Within r2SCAN+U, at the ground state's structure, triclinic LaB$_2$O$_4$Cl (space group #2) is found to have an estimated energy separation from the Ce³⁺ 5d state to the conduction band minimum of 1.02 eV.
Within PBEsol, at the ground state's structure, orthorhombic Y$_3$O$_4$Cl (space group #63) is found to have an estimated energy separation from the Ce³⁺ 5d state to the conduction band minimum of 0.17 eV.
Within PBEsol, at the ground state's structure, Y4Zr3O12 (space group P-1) is found to have an estimated energy separation from the Ce³⁺ 5d state to the conduction band minimum of 0.35 eV.
Within r2SCAN+U, at the ground state's structure, beta-Gd$_2$B$_4$O$_9$ is found to have an estimated energy separation from the Ce³⁺ 5d state to the conduction band minimum of 0.58 eV.
trigonal LiSrAlF$_6$ (space group #163) was studied in r2SCAN+U, at the ground state's structure, where its estimated energy separation from the Ce³⁺ 5d state to the conduction band minimum equals 2.29 eV.
tetragonal Ba$_2$TiSi$_2$O$_8$ (space group #100) was studied in r2SCAN+U, at the ground state's structure, where its estimated energy separation from the Ce³⁺ 5d state to the conduction band minimum equals 0.27 eV.
Within PBEsol, at the ground state's structure, orthorhombic Gd$_2$SiO$_5$ (space group #62) is found to have an estimated energy separation from the Ce³⁺ 5d state to the conduction band minimum of 0.62 eV.
rhombohedral KLaS$_2$ (space group #166) was studied in PBEsol, at the ground state's structure, where its estimated energy separation from the Ce³⁺ 5d state to the conduction band minimum equals 0.13 eV.
Within r2SCAN+U, at the ground state's structure, monoclinic Sr$_2$BN$_2$I (space group #11) is found to have an estimated energy separation from the Ce³⁺ 5d state to the conduction band minimum of 0.63 eV.
Within PBEsol, at the ground state's structure, monoclinic K$_3$GdF$_6$ (space group #14) is found to have an estimated energy separation from the Ce³⁺ 5d state to the conduction band minimum of 0.10 eV.
Within PBEsol, at the ground state's structure, monoclinic CaBiO$_2$Cl (space group #11) is found to have an estimated energy separation from the Ce³⁺ 5d state to the conduction band minimum of 0.07 eV.
Y2ZnS4 (space group Pnma) was studied in r2SCAN+U, at the ground state's structure, where its estimated energy separation from the Ce³⁺ 5d state to the conduction band minimum equals 0.30 eV.
Within PBEsol, at the ground state's structure, tetragonal BaGd$_2$PtO$_5$ (space group #127) is found to have an estimated energy separation from the Ce³⁺ 5d state to the conduction band minimum of 0.31 eV.
orthorhombic RbGdCdSe$_3$ (space group #63) was studied in r2SCAN+U, at the ground state's structure, where its estimated energy separation from the Ce³⁺ 5d state to the conduction band minimum equals 0.08 eV.
Within r2SCAN+U, at the ground state's structure, Lu2Sn2O7 (space group Fd-3m) is found to have an estimated energy separation from the Ce³⁺ 5d state to the conduction band minimum of -0.70 eV.
trigonal BaMgO$_2$ (space group #152) was studied in r2SCAN+U, at the ground state's structure, where its estimated energy separation from the Ce³⁺ 5d state to the conduction band minimum equals -0.28 eV.
orthorhombic KLuMgSe$_3$ (space group #63) was studied in r2SCAN+U, at the ground state's structure, where its estimated energy separation from the Ce³⁺ 5d state to the conduction band minimum equals 0.57 eV.
triclinic Sr$_2$Sc$_2$(B$_2$O$_5$)(BO$_3$)$_2$ (space group #2) was studied in r2SCAN+U, at the ground state's structure, where its estimated energy separation from the Ce³⁺ 5d state to the conduction band minimum equals 0.84 eV.
monoclinic YS$_2$ (space group #12) was studied in PBEsol, at the ground state's structure, where its estimated energy separation from the Ce³⁺ 5d state to the conduction band minimum equals 0.08 eV.
Within PBEsol, at the ground state's structure, monoclinic CaAl$_2$O$_4$ (space group #11) is found to have an estimated energy separation from the Ce³⁺ 5d state to the conduction band minimum of 1.42 eV.
cubic Gd$_2$Hf$_2$O$_7$ (space group #227) was studied in r2SCAN+U, at the ground state's structure, where its estimated energy separation from the Ce³⁺ 5d state to the conduction band minimum equals -0.33 eV.
alforsite (Ba$_5$(PO$_4$)$_3$Cl) was studied in PBEsol, at the ground state's structure, where its estimated energy separation from the Ce³⁺ 5d state to the conduction band minimum equals 1.62 eV.
Within PBEsol, at the ground state's structure, cubic Gd$_2$O$_3$ (space group #206) is found to have an estimated energy separation from the Ce³⁺ 5d state to the conduction band minimum of 0.39 eV.
Within PBEsol, at the ground state's structure, orthorhombic Ca$_2$ZrO$_4$ (space group #61) is found to have an estimated energy separation from the Ce³⁺ 5d state to the conduction band minimum of 0.19 eV.
monoclinic Gd(SO$_4$)F (space group #14) was studied in PBEsol, at the ground state's structure, where its estimated energy separation from the Ce³⁺ 5d state to the conduction band minimum equals 1.21 eV.
tetragonal Ca$_2$AlO$_3$Br (space group #129) was studied in r2SCAN+U, at the ground state's structure, where its estimated energy separation from the Ce³⁺ 5d state to the conduction band minimum equals 1.22 eV.
Within r2SCAN+U, at the ground state's structure, Br6 Gd1 K1 Na2 (space group P2$_{1}$, monoclinic) is found to have an estimated energy separation from the Ce³⁺ 5d state to the conduction band minimum of 0.89 eV.
Within r2SCAN+U, at the ground state's structure, Cs3Sr2F7 (space group I4/mmm) is found to have an estimated energy separation from the Ce³⁺ 5d state to the conduction band minimum of 0.77 eV.
Within r2SCAN+U, at the ground state's structure, hexagonal GdCl$_3$ is found to have an estimated energy separation from the Ce³⁺ 5d state to the conduction band minimum of 0.21 eV.
triclinic Sr$_3$Al$_3$N$_5$ (space group #2) was studied in PBEsol, at the ground state's structure, where its estimated energy separation from the Ce³⁺ 5d state to the conduction band minimum equals 0.52 eV.
Within r2SCAN+U, at the ground state's structure, rhombohedral La$_9$Al$_5$S$_{21}$ (space group #146) is found to have an estimated energy separation from the Ce³⁺ 5d state to the conduction band minimum of 0.34 eV.